{"compound": "monoclinic Bi3SbSe3 (10-1)", "space_group": "P21/m, monoclinic", "system": "outermost layer Bi, subsurface Sb, from the bulk band edges", "method": "hybrid DFT (HSE06)", "ionization energy [eV]": 5.0}
{"compound": "monoclinic C3H12Li2N6O7S (100)", "space_group": "C2/c, monoclinic", "system": "outermost layer H, subsurface HON, from the bulk band edges", "method": "r2SCAN+rVV10", "ionization energy [eV]": 6.2}
{"compound": "monoclinic Cu2In2Te3S (20-1)", "space_group": "C2, monoclinic", "system": "outermost layer Te, subsurface In, Te and In, from the bulk band edges", "method": "r2SCAN+rVV10", "ionization energy [eV]": 4.8}
{"compound": "Hg3CdS4", "space_group": "I-42m", "system": "(001) surface, ending in half a plane of Hg over 2 S, from the bulk band edges", "method": "hybrid DFT (HSE06)", "ionization energy [eV]": 6.0}
{"compound": "orthorhombic Cd2ZnSe2S (100)", "space_group": "Cmc21, orthorhombic", "system": "outermost layer CdSe, subsurface ZnS, from the bulk band edges", "method": "hybrid DFT (HSE06)", "ionization energy [eV]": 6.4}
{"compound": "Bi6IrO12", "space_group": "R-3", "system": "(11-20) surface, ending in Bi over O and BiO, from the bulk band edges", "method": "DFT (r2SCAN)", "ionization energy [eV]": 4.6}
{"compound": "K6Ti2O7", "space_group": "P21/c", "system": "(10-2) surface, ending in KO over K, from the bulk band edges", "method": "hybrid DFT (HSE06)", "ionization energy [eV]": 4.8}
{"compound": "tetragonal Sr2CaSbN (110)", "space_group": "P4/mmm, tetragonal", "system": "outermost layer half a layer of Sr, subsurface CaSbN, from the bulk band edges", "method": "hybrid DFT (HSE06)", "remark": "The ionisation energy lies outside the usual range, so it may be wrong", "ionization energy [eV]": 1.6}
{"compound": "orthorhombic CuGaTeSe (011)", "space_group": "I212121, orthorhombic", "system": "outermost layer Cu, subsurface Te, from the bulk band edges", "method": "hybrid DFT (HSE06)", "ionization energy [eV]": 5.3}
{"compound": "tetragonal KNaGdNbO5 (101)", "space_group": "P4/nmm, tetragonal", "system": "outermost layer half a layer of Na, subsurface 2 O, from the bulk band edges", "method": "DFT (r2SCAN)", "ionization energy [eV]": 4.1}
{"compound": "tetragonal Ga2Te5 (110)", "space_group": "I4/m, tetragonal", "system": "outermost layer half a layer of Te, subsurface Te and Te, from the bulk band edges", "method": "r2SCAN+rVV10", "ionization energy [eV]": 5.2}
{"compound": "monoclinic Ba2LaNbO6 (11-1)", "space_group": "C2/m, monoclinic", "system": "outermost layer O, subsurface LaNbO2, from the bulk band edges", "method": "hybrid DFT (HSE06)", "ionization energy [eV]": 5.9}
{"compound": "CsCl-type BaS (211)", "system": "outermost layer half a layer of BaS, subsurface BaS, from the bulk band edges", "measured": "BaS (cubic, Fm-3m): ionisation energy = 4.9 eV (298 K, photoelectric threshold)", "method": "hybrid DFT (HSE06)", "ionization energy [eV]": 4.4}
{"compound": "tetragonal Ca6MoO8 (001)", "space_group": "I4/mmm, tetragonal", "system": "outermost layer O, subsurface Ca4O2, from the bulk band edges", "method": "r2SCAN+U", "ionization energy [eV]": 3.1}
{"compound": "BaAl2O4", "space_group": "P212121", "system": "(101) surface, ending in Ba4O4 over O, from the bulk band edges", "method": "DFT (r2SCAN)", "ionization energy [eV]": 5.1}
{"compound": "tetragonal Zr3Pd4Bi2Sb2 (100)", "space_group": "I-42m, tetragonal", "system": "outermost layer 2 Pd, subsurface Zr3Bi2Sb2, from the bulk band edges", "method": "DFT (r2SCAN)", "ionization energy [eV]": 4.1}
{"compound": "In3GaN4", "space_group": "Cm", "system": "(001) surface, ending in half a plane of In over In and N, from the bulk band edges", "method": "DFT (r2SCAN)", "ionization energy [eV]": 4.7}
{"compound": "orthorhombic InWO4 (010)", "space_group": "Cmmm, orthorhombic", "system": "outermost layer O, subsurface InWO2, from the bulk band edges", "method": "hybrid DFT (HSE06)", "ionization energy [eV]": 5.9}
{"compound": "tetragonal AgCd2AlO4 (001)", "space_group": "I-42m, tetragonal", "system": "outermost layer half a layer of Cd, subsurface 2 O, from the bulk band edges", "method": "hybrid DFT (HSE06)", "ionization energy [eV]": 5.7}
{"compound": "AgGaGeSe4", "space_group": "I-4", "system": "(110) surface, ending in AgGaSe2 over Se, from the bulk band edges", "method": "r2SCAN+rVV10", "ionization energy [eV]": 6.5}
{"compound": "orthorhombic LiCa2InGe2 (101)", "space_group": "Pnma, orthorhombic", "system": "outermost layer Li, subsurface LiGe, from the bulk band edges", "method": "DFT (r2SCAN)", "ionization energy [eV]": 3.2}
{"compound": "gamma-Cu2V2O7 (001)", "system": "outermost layer Cu, subsurface O, from the bulk band edges", "method": "DFT (r2SCAN)", "ionization energy [eV]": 6.8}
{"compound": "cubic SrZrO3", "space_group": "Pm-3m", "system": "(210) surface, ending in half a plane of SrO over ZrO2, from the bulk band edges", "method": "DFT (r2SCAN)", "ionization energy [eV]": 4.7}
{"compound": "monoclinic KPO3NH3 (011)", "space_group": "P21/c, monoclinic", "system": "outermost layer O, subsurface OH, from the bulk band edges", "method": "DFT (r2SCAN)", "ionization energy [eV]": 6.2}